crystal	symmetry	system	functional	remark	result
IrCu8	I4/mmm	(110) surface, 10.8 Å film	DFT (PBEsol)	-	N(E) within ~0.2 eV of E$_{F}$ 0.476 states/eV per atom
GdOs$_{2}$Si$_{2}$	I4/mmm	(100) surface, slab thickness = 8.3 Å	DFT (PBEsol)	-	N(E) within ~0.2 eV of E$_{F}$ 0.789 states/eV per atom; spin polarisation near the Fermi level -1.97 %; maximum local spin moment 6.996 μB
Zr2ZnN	R-3m	-	HISS+SOC	-	N(E) within ~0.2 eV of E$_{F}$ 0.320 states/eV per atom; average Fermi velocity 5.443 10⁵ m/s
Ta$_{3}$Mo	I4/mmm	(100) surface, slab thickness = 4.6 Å	DFT (PBEsol)	-	N(E) within ~0.2 eV of E$_{F}$ 1.377 states/eV per atom
CaPtP	P6$_{3}$/mmc	(11$\bar{2}$0) surface, slab thickness = 6.0 Å	r2SCAN+SOC	-	N(E) within ~0.2 eV of E$_{F}$ 1.013 states/eV per atom
Sc$_{5}$Ag$_{4}$Zn	P4/mmm	(101) surface, slab thickness = 9.9 Å	r2SCAN+D3(BJ)-ATM	-	N(E) within ~0.2 eV of E$_{F}$ 0.920 states/eV per atom
PtNiCu$_{6}$	C2/m	(010) surface, slab thickness = 3.6 Å	HSE06 hybrid DFT	doubtful	N(E) within ~0.2 eV of E$_{F}$ 0.298 states/eV per atom
Co$_{3}$Al$_{4}$	R$\bar{3}$m	(10$\bar{1}$1) surface, slab thickness = 3.4 Å	HSE06 hybrid DFT	-	N(E) within ~0.2 eV of E$_{F}$ 0.280 states/eV per atom; spin polarisation near the Fermi level 40.45 %; maximum local spin moment 1.696 μB
Sr$_{2}$Pt$_{2}$In	C2/c	(100) surface, slab thickness = 19.9 Å	r2SCAN+D3(BJ)-ATM	-	N(E) within ~0.2 eV of E$_{F}$ 0.443 states/eV per atom
Mg$_{2}$Au$_{3}$Cu	Cmmm	(010) surface, slab thickness = 13.4 Å	DFT (PBEsol)	-	N(E) within ~0.2 eV of E$_{F}$ 0.316 states/eV per atom
TiSiSb	P4/nmm	(100) surface, slab thickness = 5.4 Å	r2SCAN meta-GGA	-	N(E) within ~0.2 eV of E$_{F}$ 0.716 states/eV per atom
ScRuNiSi2	I-4m2	(100) surface, 11.5 Å film	DFT-LDA	-	N(E) within ~0.2 eV of E$_{F}$ 0.544 states/eV per atom